Computed values

Compound; Symmetry; System; measured; Method; Calculated electronic band gap [eV]
rhombohedral AlZr2N; R3m, no. 160; -; -; DFT-HSE06; 0.00
tetragonal CuFr5O2Po; P4/mmm, no. 123; +1% strain applied along the [110] axis; -; LC-ωPBE; 6.03
SnPb3SSe3; R3m; -; -; DFT-r2SCAN; 0.38
monoclinic YLaO3; C2/m, no. 12; -; -; DD-RSH-CAM+SOC; 6.71
tetragonal AgMg2BaSi; I4mm, no. 107; -; -; DFT (LDA); 0.00
monoclinic HfRb2Cl2I4; C2/m, no. 12; -; -; DFT-HSE06; 3.37
tetragonal CoTa2; I4/mcm, no. 140; -1% (110) biaxial strain; unstrained CoTa2 (C16, I4/mcm): band gap 0 eV (a metal, no gap); DFT-HSE06; 0.00
trigonal MoTi3Hf2N6; P-3m1, no. 164; -; -; DFT-PBEsol; 0.00